* trigonal Co2Ni7 intermetallic (P-31m): MACE-MPA-0 (machine-learned potential) C44 90.48 GPa, Poisson's ratio (Voigt–Reuss–Hill average) 0.294, polycrystalline longitudinal sound velocity 6.277 km s⁻¹, aggregate shear-wave velocity V_S 3.393 km s⁻¹, Debye temperature derived from elastic moduli 507.7 K
* hexagonal BaPd2Ga intermetallic (P63/mmc): PET-OMat-S (machine-learned potential) C44 12.72 GPa, Poisson's ratio (Voigt–Reuss–Hill average) 0.325, polycrystalline longitudinal sound velocity 3.286 km s⁻¹, aggregate shear-wave velocity V_S 1.673 km s⁻¹, Debye temperature derived from elastic moduli 192.4 K
* BeHg3Te4 (I-42m): DFT (r2SCAN) C44 24.94 GPa, Poisson's ratio (Voigt–Reuss–Hill average) 0.319, polycrystalline longitudinal sound velocity 3.060 km s⁻¹, aggregate shear-wave velocity V_S 1.578 km s⁻¹, Debye temperature derived from elastic moduli 166.2 K
* tetragonal HfZrCSi (P4/mmm): SevenNet-0 (machine-learned potential) C44 55.69 GPa, Poisson's ratio (Voigt–Reuss–Hill average) 0.279, polycrystalline longitudinal sound velocity 5.916 km s⁻¹, aggregate shear-wave velocity V_S 3.274 km s⁻¹, Debye temperature derived from elastic moduli 425.2 K